B₂Al₄P₅As (P3m1) | DD-RSH-CAM | calculated E_gap 1.44 eV
SrBaNI (P3̄m1) | RS-DDH | calculated E_gap 2.26 eV
Li₂LuBiTe₄ (P2/m) | CAM-B3LYP+SOC | calculated E_gap 3.27 eV
Li₂BaSiS₄ (I4̄2m) | PBEsol | calculated E_gap 2.51 eV
LuAuGe (P6₃mc), +2% uniaxial deformation along [11̄00] | HSE06 | calculated E_gap 0.00 eV
Rb₂OsO₂F₄ (C2/m), shear strain of +2.25% between the [010] and [100] directions | HSE06 | calculated E_gap 3.17 eV
Y₂ZrP₃ (Fmmm) | optB86b-vdW | calculated E_gap 0.00 eV
Zr₂As (P4/nmm) | r²SCAN+SOC | calculated E_gap 0.00 eV
Ta₂MoGa (P4/mmm) | HSEsol | calculated E_gap 0.00 eV
HgInCl (F4̄3m) | HSE06 | calculated E_gap 0.65 eV
Ta₄V₂C₃ (P3m1), same cell size and shape as Ta₄Nb₂C₃ | LDA | calculated E_gap 0.00 eV
GeSiO4 (Cmmm), +1.6% biaxial strain in the (010) plane, other dimensions held | HSE06 | calculated E_gap 4.76 eV
Ta3W2Co (P4/mmm), on the lattice of Ta3W2Mo | LDA | calculated E_gap 0.00 eV
MgHgZn₃S₅ (R3m) | HSE06 | calculated E_gap 1.99 eV
CaMgSe₂ (R3̄m), same cell size and shape as CaMgS₂ | GLLB-SC | calculated E_gap 3.75 eV
VW (Fd3̄m), same cell size and shape as TaW | LDA (VWN) | calculated E_gap 0.00 eV
Cu₂O (Fm3̄m) | WC | calculated E_gap 0.00 eV [experiment: Cu2O (Pn-3m): band gap 2.1 eV (298 K)]
Hf₂TiTe₆ (P3̄m1), biaxially strained by -2% in the (0001) plane | HSE06+D3(BJ) | calculated E_gap 0.00 eV
Ga₄Al₃P₇ (R3m), same cell size and shape as Ga₄Al₃As₇ | HISS | calculated E_gap 2.57 eV
ZnGeO₃ (R3̄), same cell size and shape as ZnHfO₃ | r2SCAN | calculated E_gap 1.60 eV
MgSnSbBi (R3m) | LDA | calculated E_gap 0.00 eV
Au₂InAg₂Sb (P4̄m2) | HSE06 | calculated E_gap 0.00 eV
B₂AsN (P4̄m2), P = 2 GPa | HSE06 | calculated E_gap 0.91 eV
Mg2Zn2S3Te (Amm2) | PBE0+SOC | calculated E_gap 2.58 eV